Na5Co3F14 [P21/c, no. 14] / r2SCAN+U / elastic constant C11: 88.4 GPa / elastic constant C12: 17.6 GPa / elastic constant C13: 31.2 GPa / elastic constant C22: 90.3 GPa / elastic constant C23: 32.1 GPa / elastic constant C33: 69.8 GPa
Ti2GeO6 [Ibam, no. 72] / r2SCAN meta-GGA / ρ_calc: 2.83 g/cm3